Simulation summary

crystal & system & method & remark & net Ru gain per ALD cycle at a substrate temperature of 400 °C [atoms/nm²] \\
\hline
Ru deposition on an Ru(0001) substrate by thermal ALD with sequential exposures to RuH2(PF3)4 and then NH3 & doses: 10 Pa for 2 s then 100 Pa for 10 s, with 5 s purges & a mean-field microkinetic model on r²SCAN+rVV10//rev-vdW-DF2 (worse than guessing on published processes) & this model missed its lab check; unlimited, CVD-like growth from an endless supply of gas; the precursor alone deposits more if its residues can form a compound & 0.63 \\